With RPBE//r2SCAN+rVV10, we obtain for the ligand transfer F* + Hacac → acac* + HF, which hands acac to a top In atom (originally bonded to 3 O and 3 F) on fluorinated bixbyite In2O3(111), F areal density 3.4 × 10¹⁴ cm⁻² (periodic surface cell, 1.78 nm² in area) (remark: not checked against measurements; the ligand ends on another atom) a reaction energy ΔE = E(separated products) − E(separated reactants) of 0.62 eV.